Simulation summary

compound	symmetry	case	method	result
tetragonal Ti2CrZn	P4/mmm	(110) surface plane, 8.7-Å-thick slab	DFT-PBEsol	electronic density of states near the Fermi level (within about 0.2 eV) 1.302 states/eV per atom
CsMgI3	P63/mmc	S substituting for I, 1 in 18	DFT-PBEsol	substitution energy 1.96 eV